Calculated properties

hybrid DFT (HSE06) predicts that the Ir_Ti defect in half-Heusler PtTiGe (1 in 8) (remark: doubtful: it includes the strain energy of another functional's geometry) has a substitutional energy of 5.0 eV.

OFR2 gives the Au_Pd defect in Pd2B [Pnnm] (1 in 16) (remark: doubtful: it includes the strain energy of another functional's geometry) a substitutional energy of 1.0 eV.

hybrid DFT (HSE06) gives the neutral v_Ba defect in CdBa2Se2F2 [P-4m2] (28-atom cell) (remark: doubtful: the moment doesn't fit the electron count, so bands are partly filled on this k-mesh) a calculated largest energy gap near the Fermi level of 2.535 eV, a calculated electronic gap between occupied and empty levels of 0.000 eV, a total magnetic moment per cell of 1 Bohr magnetons and a maximum local spin moment of 0.162 Bohr magnetons.

hybrid DFT (HSE06) gives the neutral W_Mo defect (site 1 of 2) in a sheet of Mo2W3S10 (30-atom cell) a valence band maximum below the vacuum level of 6.2 eV.

hybrid DFT (HSE06) gives the neutral v_W defect (site 3 of 3) in W7Ta [R-3m] (32-atom cell, W-rich) (remark: doubtful: it includes the strain energy of another functional's geometry) a defect formation enthalpy ΔHf of 5.0 eV.

DFT (r2SCAN) gives AuPd14Nb [P4/mmm] an electronic density of states near the Fermi level (within about 0.4 eV) of 1.022 states/eV per atom.

DFT (LDA) predicts that AlCo2Si [P21] (remark: doubtful: it includes the strain energy of another functional's geometry) has a ΔH_mix relative to CoSi (P213) and CoAl (P213) of -22.98 meV per atom.

optB88-vdW predicts that the (10-10) surface of ZrNb2CN2 [P-3m1] (8.2 Å film) has an electronic density of states near the Fermi level (within about 0.2 eV) of 0.385 states/eV per atom.

DFT-PBEsol predicts that the (110) surface of UTi2O6 [C2/m] (3.4 Å film) has a maximum local spin moment of 1.408 Bohr magnetons.

DFT-PBEsol predicts that Ni6Co3Cu2Al [Immm] has an electronic density of states near the Fermi level (within about 0.4 eV) of 1.142 states/eV per atom, a spin polarization ratio near the Fermi energy of -57.05 %, a maximum local spin moment of 1.675 Bohr magnetons and a ΔH_mix relative to Ni6Cu5Al (Immm) and Ni6Co5Al (Immm) of 39.86 meV per atom.

r2SCAN+rVV10 predicts that Pt6FeV2 (10-10) [P-62m] (19.1 Å film) (remark: not the ground state) has an E_vac − EF of 5.1 eV.

DFT (LDA) gives the (11-20) surface of SrAuBi [P63mc] (7.2 Å film) (remark: doubtful: the gap is so narrow that the bands may be crossed or inverted) a calculated minimum direct band gap of 0.047 eV.

hybrid DFT (HSE06) gives RuVNb4 (110) [P4/mmm] (11.2 Å film) (remark: doubtful) an electronic density of states near the Fermi level (within about 0.2 eV) of 0.693 states/eV per atom.

DFT (r2SCAN) predicts that the neutral v_Zn defect in ZnPd5 [P-62m] (36-atom cell) has an electronic density of states near the Fermi level (within about 0.4 eV) of 1.326 states/eV per atom.

HSEsol predicts that Ag3Sr2BaO6 [C2/m] has a calculated VBM–CBM gap of 0.0 eV.

r2SCAN+rVV10 predicts that the neutral v_N defect (next to 4 Ta) in NbTa3C2N2 [P3m1] (32-atom cell, from the pure elements) (remark: doubtful: it includes the strain energy of another functional's geometry) has a defect formation enthalpy ΔHf of 2.3 eV.

r2SCAN+SOC gives AgMgBa (100) [I4/mmm] (11.8 Å film) an E_vac − EF of 2.8 eV.

hybrid DFT (HSE06) gives VK2Br6 (110) [C2/m] (11.7 Å film) a valence band maximum below the vacuum level of 7.1 eV.

rev-vdW-DF2 predicts that a 2D sheet of PdTaTe5 [Cmcm] (1 layer) has an E_vac − EF of 4.9 eV.

HSE12 gives V4AgGaC2 [P-6m2] a calculated VBM–CBM gap of 0.0 eV.

DFT-PBEsol gives the neutral Rh_Ce defect in Rh12Ce4Si [Im-3m] (34-atom cell) an electronic density of states near the Fermi level (within about 0.4 eV) of 1.089 states/eV per atom.

PET-MAD-S 1.6 (machine-learned potential) predicts that PbSn4Ge3Se2Te6 [Pm] has a ΔEf of -0.2 eV per atom.

DFT (r2SCAN) predicts that the neutral v_As defect (site 4 of 5) in Al7InPAs7 [Cm] (32-atom cell) has a mean outward displacement of first-shell atoms from the defect site of -0.132 Å and a largest host-atom relaxation distance of 0.474 Å.

DFT-PBEsol predicts that α-PbO2-type MgF2 (010) (11.1 Å film) has a valence band maximum below the vacuum level of 8.6 eV.